Simulation summary

Compound, Functional, Remark, ΔE_diss(0 K) [eV]
unimolecular decomposition LaBr3⁻ → Br + LaBr2⁻ in vacuum, ωB97M-V//ωB97X-D3(BJ), not checked against measurements, 4.86